Simulation summary

- Pb$_{2}$CdS$_{3}$ (I4/mmm, no. 139), (110) in-plane biaxial strain of +1%: r²SCAN average volume per atom 25.4 Å³/atom
- ordered Ga$_{0.4}$Al$_{0.6}$P (R3m, no. 160): GGA-PBEsol average volume per atom 20.3 Å³/atom
- Ge$_{6}$Se$_{5}$Te (C2/m, no. 12), 2 GPa: r²SCAN average volume per atom 22.6 Å³/atom
- Sc$_{2}$SbTe (R$\bar{3}$m, no. 166): GAM average volume per atom 26.2 Å³/atom
- Hf$_{3}$Pt$_{2}$PdAl$_{3}$ (P$\bar{6}$2m, no. 189): HSE average volume per atom 17.4 Å³/atom
- VGe$_{2}$ (P6$_{2}$22, no. 180), (11$\bar{2}$0) in-plane biaxial strain of +1.2%: GAM average volume per atom 14.3 Å³/atom
- Sc$_{4}$TeS$_{2}$ (Cmcm, no. 63), (010) in-plane biaxial strain of +0.5%: GGA-PBEsol average volume per atom 19.8 Å³/atom
- ordered LiMg$_{0.5}$Cd$_{0.5}$Sb (P$\bar{4}$m2, no. 115): HSE average volume per atom 24.5 Å³/atom